Computed values

DFT (PBEsol) run on HfIrNiSi3 [R3m] finished: electronic DOS in a window of about ±0.4 eV centered on the Fermi energy = 0.305 states/eV per atom
BEEF-vdW run on LaSc3As4 [Cmmm] finished: electronic DOS in a window of about ±0.4 eV centered on the Fermi energy = 0.153 states/eV per atom
TM run on CdHgSe2 [P4/mmm], 3 + 3 superlattice finished: electronic DOS in a window of about ±0.4 eV centered on the Fermi energy = 0.398 states/eV per atom
WC run on AgInSeS [R3m], 1 + 1 superlattice (remark: doubtful: the average over energy may be far from the value at the Fermi level itself, and can even change the other way) finished: electronic DOS in a window of about ±0.4 eV centered on the Fermi energy = 0.338 states/eV per atom
optPBE-vdW run on Ti2FeIr [Fm-3m] finished: electronic DOS in a window of about ±0.4 eV centered on the Fermi energy = 0.717 states/eV per atom, spin polarization ratio near the Fermi energy = 41.41 %, max. atomic spin moment m_s = 1.280 μB, magnetocrystalline anisotropy energy (positive for an easy axis) = 0.000 meV per atom, magneto-crystalline anisotropy energy (MAE) per volume (positive values favour an easy axis) = 0.000 MJ/m³, orbital moment m_orb of the most strongly magnetic element = 0.010 μB
DFT (PBEsol) run on YbNi2As2 [I4/mmm] (remark: doubtful: the average over energy may be far from the value at the Fermi level itself, and can even change the other way) finished: electronic DOS in a window of about ±0.4 eV centered on the Fermi energy = 2.161 states/eV per atom
r2SCAN meta-GGA run on Co2V2Se3S3 [P-1], 2 + 2 superlattice finished: electronic DOS in a window of about ±0.4 eV centered on the Fermi energy = 0.511 states/eV per atom
HSE06 hybrid DFT run on Hg4SrAs2 [R-3m] finished: electronic DOS in a window of about ±0.4 eV centered on the Fermi energy = 0.276 states/eV per atom
r2SCAN meta-GGA run on HfTiAg2 [P21/m], 2 + 2 superlattice (remark: doubtful: the average over energy may be far from the value at the Fermi level itself, and can even change the other way) finished: electronic DOS in a window of about ±0.4 eV centered on the Fermi energy = 0.455 states/eV per atom
SCAN run on hexagonal WC finished: electronic DOS in a window of about ±0.4 eV centered on the Fermi energy = 0.148 states/eV per atom
DFT (PBEsol) run on LaAg2AlIn [I4mm], 3 + 3 superlattice finished: electronic DOS in a window of about ±0.4 eV centered on the Fermi energy = 0.638 states/eV per atom
DFT-LDA run on MgFePt2 [Pmmm] finished: electronic DOS in a window of about ±0.4 eV centered on the Fermi energy = 0.670 states/eV per atom, spin polarization ratio near the Fermi energy = -53.94 %, max. atomic spin moment m_s = 2.870 μB
HSE06 hybrid DFT run on Pd3CuIn [C2/c] finished: electronic DOS in a window of about ±0.4 eV centered on the Fermi energy = 0.273 states/eV per atom
MGGAC run on CdHgTe2 [P4/mmm], 1 + 1 superlattice finished: electronic DOS in a window of about ±0.4 eV centered on the Fermi energy = 0.357 states/eV per atom
r2SCAN meta-GGA run on BaCaPt4Bi2Sb2 [Pm], 1 + 1 superlattice finished: electronic DOS in a window of about ±0.4 eV centered on the Fermi energy = 0.469 states/eV per atom
HISS run on NbVC2 [Pmmn], 2 + 2 superlattice finished: electronic DOS in a window of about ±0.4 eV centered on the Fermi energy = 0.331 states/eV per atom